Calculated properties

GGA-PBEsol gives trigonal TiZnTeO$_6$ [P312] (remark: doubtful) a harmonic mean of the directional hole effective masses of 2.630 m_0.
HSEsol gives Ba2Ag2In [Immm] a V/N of 31 Å^3/atom.
GGA-PBEsol gives rhombohedral In$_2$YNaCl$_6$ [R3] a V/N of 29 Å^3/atom.
GGA-PBEsol gives δ1-MoN (shear strain of +3.6% between the [11-20] and [0001] directions) an average DOS within approximately ±0.2 eV of the Fermi level of 0.543 states/eV per atom, an average electron speed at the Fermi level of 6.130 10⁵ m/s, a strain energy E$_s$ of 4.802 meV per atom and a stress in shear of 4.600 GPa.